DFT results

gaseous AuCl(NH3)⁺ (doublet, cation of: amminechlorogold) was studied in ωB97X-D3(BJ), where its Au Hirshfeld charge equals 0.42 e, its Cl Hirshfeld charge equals 0.18 e, its q_Hirshfeld(NH3) equals 0.40 e, its Au Hirshfeld spin population equals 0.26, its Cl Hirshfeld spin population equals 0.73 and its integrated Hirshfeld spin density on the NH₃ ligand equals 0.01. Within ωB97X-D3(BJ), gaseous AuMe(N2)⁻ (doublet, anion of: (dinitrogen)(methyl)gold) is found to have an Au Hirshfeld charge of 0.01 e, a Hirshfeld charge on the CH₃ ligand of -0.40 e, a Hirshfeld charge on the dinitrogen ligand of -0.61 e, an Au Hirshfeld spin population of 0.10, a net Hirshfeld spin population (α − β) on Me of 0.05 and a Hirshfeld spin population on the dinitrogen ligand of 0.85. gaseous Au(CNMe)⁺ (singlet, cation of: (methyl isocyanide)gold) was studied in ωB97X-D3(BJ), where its Au Hirshfeld charge equals 0.60 e and its Hirshfeld charge on the methyl isocyanide ligand equals 0.40 e. Within ωB97X-D3(BJ), gaseous Au(NH3)⁺ (singlet, cation of: amminegold) is found to have an Au Hirshfeld charge of 0.57 e and a q_Hirshfeld(NH3) of 0.42 e. gaseous AuBr3 (name: gold tribromide) was studied in ωB97X-D3(BJ), where its Au Hirshfeld charge equals 0.46 e, its lowest Br Hirshfeld atomic charge equals -0.21 e and its maximum Hirshfeld atomic charge q_max(Br) equals -0.04 e. Within ωB97X-D3(BJ), gaseous Au(CNMe)⁻ (singlet, in loosely held pieces, anion of: (methyl isocyanide)gold) is found to have an Au Hirshfeld charge of -0.84 e. gaseous Au(C2H4) (name: (ethylene)gold) was studied in ωB97X-D3(BJ), where its Au Hirshfeld charge equals -0.06 e, its net Hirshfeld charge on the ethylene ligand equals 0.06 e, its Au Hirshfeld spin population equals 0.86 and its Hirshfeld spin population on the ethylene ligand equals 0.14. gaseous AuMe2(PMe3) (name: dimethyl(trimethylphosphine)gold) was studied in ωB97X-D3(BJ), where its Au Hirshfeld charge equals 0.18 e, its lowest sum of Hirshfeld atomic charges over one CH3 ligand equals -0.26 e, its q_max (Hirshfeld, single CH3 ligand) equals -0.16 e, its Hirshfeld charge on the trimethylphosphine ligand equals 0.24 e, its Au Hirshfeld spin population equals 0.41 and its lowest spin population on any one methyl ligand from Hirshfeld analysis equals 0.08.